DFT results

triclinic Ge2 Ni5 S8 Sb1 [P1], dopants close together
functional: DFT (PBEsol)
remark: doubtful: the cells may differ in a second way, such as a distortion that only some of them made, so their differences needn't come from the stated change
energy of the pair relative to the two isolated defects: -0.917 eV

3R-AgInO$_2$, Sb at the Ag position (Sb$_{\mathrm{Ag}}$), 1 of 7 replaced
functional: DFT (PBEsol)
remark: doubtful: the moment doesn't fit the electron count, so bands are partly filled on this k-mesh
cell spin magnetic moment: 1.334 μB
maximum spin magnetic moment on a single atom: 0.178 μB

trigonal Cd2 Eu1 Sb2 [P$\bar{3}$m1]
functional: DFT (PBEsol)
V/N: 28.4 Å³ per atom

Sc4Si3 [I-43d], Ge substituting for Si, 1 in 12
functional: TM
DOS within ~0.4 eV of E$_F$: 0.500 states/eV per atom

trigonal Co1 Cu9 Sb2 [P$\bar{3}$m1]
functional: DFT (r2SCAN)
remark: doubtful
DOS within ~0.4 eV of E$_F$: 0.323 states/eV per atom
mixing energy relative to Cu$_3$Sb and Cu$_3$Co in the Pm$\bar{3}$m structure: 39.49 meV atom⁻¹

tetragonal As1 Ba4 P3 Ru4 [I4mm]
functional: PET-OMat-S (machine-learned potential)
formation energy per atom: -0.80 eV/atom

hexagonal B6 Hf1 Nb1 Sc1 [P$\bar{6}$m2]
functional: BLYP
DOS within ~0.4 eV of E$_F$: 0.128 states/eV per atom
mixing energy relative to Sc$_2$NbB$_6$ and Hf$_2$NbB$_6$ in the P6/mmm structure: -31.01 meV atom⁻¹

MgB2S4 [I4/m], (101) surface, 12.3 Å film
functional: HISS
calculated energy band gap: 3.86 eV

cubic Al3 Fe2 Si1 [Fd$\bar{3}$m], In at the Fe position (In$_{\mathrm{Fe}}$), 1 of 8 replaced
functional: DFT (PBEsol)
substitution energy: 3.48 eV

cubic O7 Si2 V2 [Fd$\bar{3}$m], F at the O position (F$_{\mathrm{O}}$) (next to 4 V), 1 of 28 replaced
functional: SOGGA11
cell spin magnetic moment: 17 μB
maximum spin magnetic moment on a single atom: 2.037 μB

orthorhombic Cu6 Ni2 Ru1 [Immm]
functional: MACE-MPA-0 (machine-learned potential)
V/N: 12.0 Å³ per atom

Al2 B6 Mg1, (10$\bar{1}$0) slab, ~14 Å thick ({11-20} of the parent hexagonal lattice), outermost Al replaced by Sn
functional: hybrid DFT (HSE06)
calculated energy band gap: 0.00 eV

Ba2AgSbO6 [I4/m], (100) surface, 11.2 Å film
functional: DFT-LDA
calculated smallest valence-to-conduction band gap at the same k-point: 0.179 eV

orthorhombic Cu2 Se3 Si1 [Cmc2$_1$], Ga at the Si position (Ga$_{\mathrm{Si}}$), 1 of 6 replaced
functional: DFT (r2SCAN)
lattice parameter a: 11.58 Å
cell length b: 6.716 Å
lattice parameter c: 6.424 Å
doped-site bond distance d$_{avg}$, averaged over the 4 nearest neighbours: 2.417 Å
relative change in mean atomic volume: 0.579 %

SrCu2In5 [C2/m], (001) surface, 4.0 Å film
functional: DFT-LDA
DOS within ~0.2 eV of E$_F$: 0.872 states/eV per atom

monoclinic Cl4 Mo1 O1 Tl1 [C2]
functional: rVV10
lowest optical-branch frequency at the BZ center (negative for an imaginary mode): 32.55 cm-1

rhombohedral F6 Ge1 K2 Mn1 [R$\bar{3}$], (10$\bar{1}$0)-oriented surface, t$_{film}$ = 3.5 Å
functional: PBEsol+DMFT
largest screened d-shell local moment in the paramagnetic phase: 4.874 μB
largest instantaneous d-shell moment m$_{inst}$: 4.887 μB

NiAg2CuO4 [P2/m], Pt substituting for Ni, 1 in 4
functional: vdW-DF
remark: doubtful: the smearing may have much effect on the result
cell spin magnetic moment: 0.009 μB
maximum spin magnetic moment on a single atom: 0.004 μB

rhombohedral F1 H4 Na5 [R$\bar{3}$m], neutral Na vacancy defect (v$_{\mathrm{Na}}$) (site 3 of 3), calculated in a cell of 30 atoms
functional: DFT (r2SCAN)
mean radial displacement of the defect's first coordination shell (positive outward): 0.172 Å
maximum displacement of a host atom from its unrelaxed position: 0.179 Å

monoclinic S1 Se3 Zn4 [Cm], (010)-oriented surface, t$_{film}$ = 3.9 Å
functional: DFT (PBEsol)
conduction band minimum below the vacuum level: 3.32 eV

SrLa2O4 [Cmcm], Ba substituting for La, 25% Ba
functional: PBEsol+D3
cell spin magnetic moment: 1 μB

orthorhombic Ga1 Pt1 Sc1 [Pnma]
functional: DFT-LDA
DOS within ~0.4 eV of E$_F$: 0.507 states/eV per atom

trigonal La3 S1 Se2 [P$\bar{3}$m1]
functional: SCAN
DOS within ~0.4 eV of E$_F$: 0.575 states/eV per atom

trigonal Al1 P1 S1 Si1 [P3m1], isolated sheet, 3-layer-thick film
functional: HSE06+D3
cleavage energy: 0.28 J/m2

orthorhombic Rh5 V3 [Amm2], neutral vanadium antisite on the Rh site (site 3 of 3), Rh-rich case, periodic cell with 32 atoms
functional: r²SCAN-L
remark: doubtful: it includes the strain energy of another functional's geometry
defect formation energy: 1.78 eV

tetragonal Cd1 Hg2 Te3 [I$\bar{4}$m2], (100)-oriented surface, t$_{film}$ = 6.9 Å
functional: hybrid DFT (HSE06)
remark: doubtful: it includes the strain energy of another functional's geometry
specific surface energy: 0.19 J/m2

tetragonal Ag1 Zn4 [I4/m], (110)-oriented surface, t$_{film}$ = 4.3 Å
functional: hybrid DFT (HSE06)
work function φ: 4.11 eV

Zr4AlN3 [P63/mmc], S substituting for N (site 1 of 2), 1 in 18
functional: hybrid DFT (HSE06)
substitution energy: 2.16 eV

orthorhombic Ba2 Cu1 O4 [Fmmm]
functional: DFT (PBEsol)
calculated energy band gap: 0.00 eV

orthorhombic Ge1 Ni1 V1 [Pnma], (110)-oriented surface, t$_{film}$ = 4.6 Å
functional: PET-MAD-S 1.6 (machine-learned potential)
specific surface energy: 1.79 J/m2

TaSn3S8 [C2/m]
functional: rVV10
remark: without LO-TO splitting
highest optical phonon frequency at Γ: 326 cm-1

Ti6PdIn [Pm-3], neutral In vacancy, 32-atom cell, from the pure elements
functional: hybrid DFT (HSE06)
remark: doubtful: it includes the strain energy of another functional's geometry
defect formation energy: 3.43 eV